* gaseous SH(OEt)⁻, doublet, anion of: ethoxohydridosulfur: ωB97X-D3(BJ) S-H distance (center to ligand) 1.336 Å, S-O distance 2.387 Å, H-S-O angle 80 degrees